DFT results

K₂VBr₆ (Fm-3m), (111)-oriented surface, 11.7-Å-thick slab; DFT-r2SCAN (remark: doubtful: the run may have ended in a false, metastable or unconverged electronic or spin state); density of states within about 0.2 eV of the Fermi energy: 0.538 states/eV per atom; degree of spin polarisation around E_F: 99.82 %
CaAgZnSi₂ (I-4m2), cadmium on the silver site (Cd_{Ag}), sublattice concentration 1/5; PET-OMat-S (machine-learned potential); substitution energy E_sub: 0.51 eV